Calculated properties

Task: estimate the DFT-r2SCAN result for HfZr2NiRu2Al3 [Amm2, No. 38].
Answer: absorption of a small sphere in water (400 to 700 nm) 12 μm²/μm³ and absorption of a small sphere in water (700 to 1350 nm) 4.1 μm²/μm³